## Ga4SnSb2Te in I-4
the study of doping limits (r²SCAN+rVV10, against HSE06's band edges) results
p-type doping limit above the VBM: 0.08 eV
n-type pinning energy below the CBM: 0.48 eV

## strontium monoaluminate in Pnma
the study of doping limits (r²SCAN, against HSE06's band edges) results
p-type doping limit above the VBM: 1.40 eV
n-type pinning energy below the CBM: 1.97 eV

## AgCuZnSnTe4 in I-4
the study of doping limits (r²SCAN, against HSE06's band edges) results
p-type doping limit above the VBM: 0.06 eV
n-type pinning energy below the CBM: 0.424 eV

## ordered InTe0.5Se0.5 in R3m
the study of doping limits (r²SCAN+rVV10, against HSE06's band edges) results
p-type doping limit above the VBM: -0.60 eV

## AgCuZnGeTe4 in I-4
the study of doping limits (r²SCAN+rVV10, against HSE06's band edges) results
p-type doping limit above the VBM: -0.02 eV
n-type pinning energy below the CBM: 0.61 eV

## Ba2In2O5 in Ima2
the study of doping limits (r²SCAN, against HSE06's band edges) results
p-type doping limit above the VBM: 0.23 eV
n-type pinning energy below the CBM: -0.32 eV

## CdSc2S4 in Fd-3m
the study of doping limits (r²SCAN+rVV10, against HSE06's band edges) results
p-type doping limit above the VBM: 0.15 eV
n-type pinning energy below the CBM: -0.60 eV

## HfSnS3 in Pnma
the study of doping limits (r²SCAN+rVV10, against HSE06's band edges) results
p-type doping limit above the VBM: 0.04 eV
n-type pinning energy below the CBM: -0.023 eV